4H-SiC (P6$_3$mc), gold substituting for silicon, hexagonal Si site, spin moment 1 μB in charge state -2 and 0 μB in charge state -3 by HSE06 (remark: such values missed their lab check) => relaxation energy (charge -2, from the geometry of charge -3) 0.25 eV, Huang Rhys factor (charge -2, from the geometry of charge -3) 3.4, effective phonon energy (charge -2, along the -2/-3 configuration coordinate) 62 meV, relaxation energy (charge -3, from the geometry of charge -2) 0.26 eV, Huang Rhys factor (charge -3, from the geometry of charge -2) 3.4, effective phonon energy (charge -3, along the -2/-3 configuration coordinate) 64 meV
Si-I, substitutional yttrium dopant, overall spin moment 0 μB when the defect charge is +1, 1 μB when it is 0 by DD-r2SCAN (remark: such values missed their lab check) => relaxation energy (charge +1, from the geometry of charge 0) 0.28 eV, Huang Rhys factor (charge +1, from the geometry of charge 0) 27, effective phonon energy (charge +1, along the +1/0 configuration coordinate) 10 meV, relaxation energy (charge 0, from the geometry of charge +1) 0.13 eV, Huang Rhys factor (charge 0, from the geometry of charge +1) 14, effective phonon energy (charge 0, along the +1/0 configuration coordinate) 9 meV
beta-Si3N4 (P63/m), Sb on N's site, on the N site with 3 Si neighbours at a mean 1.74 Å, net spin 0 μB at charge +4 and 1 μB at charge +3 by DD-r2SCAN (remark: it has rearranged away from the named sites; an unsure charge correction; such values missed their lab check) => relaxation energy (charge +4, from the geometry of charge +3) 0.88 eV, Huang Rhys factor (charge +4, from the geometry of charge +3) 24, effective phonon energy (charge +4, along the +4/+3 configuration coordinate) 31 meV, relaxation energy (charge +3, from the geometry of charge +4) 0.93 eV, Huang Rhys factor (charge +3, from the geometry of charge +4) 24, effective phonon energy (charge +3, along the +4/+3 configuration coordinate) 32 meV
α-quartz SiO2 (P3221), Mg on Si's site, net spin 1 μB at charge -1 and 0 μB at charge -2 by HSE06 (remark: such values missed their lab check) => relaxation energy (charge -1, from the geometry of charge -2) 0.83 eV, Huang Rhys factor (charge -1, from the geometry of charge -2) 19, effective phonon energy (charge -1, along the -1/-2 configuration coordinate) 30 meV, relaxation energy (charge -2, from the geometry of charge -1) 1.36 eV, Huang Rhys factor (charge -2, from the geometry of charge -1) 30, effective phonon energy (charge -2, along the -1/-2 configuration coordinate) 38 meV
zinc-blende SiGe (F-43m), interstitial C, an ordered alloy, net spin 1 μB at charge +1 and 0 μB at charge 0 by HSE06 (remark: such values missed their lab check) => relaxation energy (charge +1, from the geometry of charge 0) 0.10 eV, Huang Rhys factor (charge +1, from the geometry of charge 0) 4.1, effective phonon energy (charge +1, along the +1/0 configuration coordinate) 25 meV, relaxation energy (charge 0, from the geometry of charge +1) 0.11 eV, Huang Rhys factor (charge 0, from the geometry of charge +1) 4.1, effective phonon energy (charge 0, along the +1/0 configuration coordinate) 27 meV
monoclinic ordered Hf$_{0.5}$Zr$_{0.5}$O$_2$ (Pc), zirconium vacancy, overall spin moment 1 μB when the defect charge is -1, 0 μB when it is -2 by r²SCAN (remark: from an extrapolated curve; such values missed their lab check) => relaxation energy (charge -1, from the geometry of charge -2) 1.04 eV, Huang Rhys factor (charge -1, from the geometry of charge -2) 25
monoclinic HfO2 (P21/c), interstitial C, net spin 1 μB at charge +1 and 0 μB at charge 0 by HSE06 (remark: such values missed their lab check) => relaxation energy (charge +1, from the geometry of charge 0) 1.49 eV, Huang Rhys factor (charge +1, from the geometry of charge 0) 37, effective phonon energy (charge +1, along the +1/0 configuration coordinate) 36 meV, relaxation energy (charge 0, from the geometry of charge +1) 1.50 eV, Huang Rhys factor (charge 0, from the geometry of charge +1) 31, effective phonon energy (charge 0, along the +1/0 configuration coordinate) 44 meV
wurtzite GaN (P63mc), interstitial Ag, net spin 1 μB at charge +2 and 0 μB at charge +1 by HSE06 (remark: such values missed their lab check) => relaxation energy (charge +2, from the geometry of charge +1) 0.47 eV, Huang Rhys factor (charge +2, from the geometry of charge +1) 14, effective phonon energy (charge +2, along the +2/+1 configuration coordinate) 26 meV, relaxation energy (charge +1, from the geometry of charge +2) 0.50 eV, Huang Rhys factor (charge +1, from the geometry of charge +2) 15, effective phonon energy (charge +1, along the +2/+1 configuration coordinate) 27 meV
beta-Ga2O3 (C2/m), N on O's site, on the O site with 3 Ga neighbours at a mean 1.87 Å, net spin 0 μB at charge +1 and 1 μB at charge 0 by HSE06 (remark: a lower electronic state was found; such values missed their lab check) => relaxation energy (charge +1, from the geometry of charge 0) 2.27 eV, Huang Rhys factor (charge +1, from the geometry of charge 0) 28, effective phonon energy (charge +1, along the +1/0 configuration coordinate) 81 meV, effective phonon energy (charge 0, along the +1/0 configuration coordinate) 33 meV
diamond-cubic Ge (Fd-3m), vacancy of Ge, net spin 0 μB at charge 0 and 1 μB at charge -1 by DD-r2SCAN (remark: the spin is unsure; depends on the cell's size; such values missed their lab check) => relaxation energy (charge 0, from the geometry of charge -1) 0.02 eV, Huang Rhys factor (charge 0, from the geometry of charge -1) 5.2, effective phonon energy (charge 0, along the 0/-1 configuration coordinate) 4 meV, relaxation energy (charge -1, from the geometry of charge 0) 0.03 eV, Huang Rhys factor (charge -1, from the geometry of charge 0) 3.4, effective phonon energy (charge -1, along the 0/-1 configuration coordinate) 9 meV
monoclinic ZrO2 (P21/c), Mo on Zr's site, net spin 1 μB at charge +1 and 2 μB at charge 0 by HSE06 (remark: such values missed their lab check) => relaxation energy (charge +1, from the geometry of charge 0) 0.99 eV, Huang Rhys factor (charge +1, from the geometry of charge 0) 18, effective phonon energy (charge +1, along the +1/0 configuration coordinate) 47 meV, relaxation energy (charge 0, from the geometry of charge +1) 1.06 eV, Huang Rhys factor (charge 0, from the geometry of charge +1) 21, effective phonon energy (charge 0, along the +1/0 configuration coordinate) 45 meV
sapphire (Al$_2$O$_3$), selenium substituting for oxygen, overall spin moment 0 μB when the defect charge is +2, 1 μB when it is +1 by DD-r2SCAN (remark: one charge is never the lowest (negative U); a lower electronic state was found; such values missed their lab check) => relaxation energy (charge +2, from the geometry of charge +1) 2.55 eV, relaxation energy (charge +1, from the geometry of charge +2) 2.87 eV